First-principles data

## α-cristobalite SiO2(101) with 4.9 single silanols per nm², reaction O-GeCl3* + NH3 → O-GeCl2(NH2)* + HCl (co-reactant's ligand exchange; following O-H* + GeCl4 → O-GeCl3* + HCl; the grafted Ge is bonded to one O of the surface), 1.63 nm² cell
HSE06-D3(BJ)//r2SCAN+rVV10 with a ωB97M-V cluster correction results
remark: not checked against measurements
adsorption energy before reaction (negative if bound): -0.81 eV
reaction energy (from the separated reactants to the separated products): 0.20 eV
reaction energy (from the separated reactants to the adsorbed products, before desorption): -0.22 eV
desorption energy of the gaseous product: 0.42 eV